First-principles data

We ran r2SCAN+rVV10 on the reaction Si2H6(g) → Si2H5* + H* (dissociative adsorption; Si2H5 goes to the Si rest atom and H to the Si adatom) at an adatom and the nearest rest atom (bare Si and bare Si) on clean (111) surface of silicon in its 2×2 adatom reconstruction (lateral cell area of 1.54 nm²) and found that its d_Si-Si (new bond, final state) is 2.35 angstrom and its new H-Si bond length in the product is 1.50 angstrom.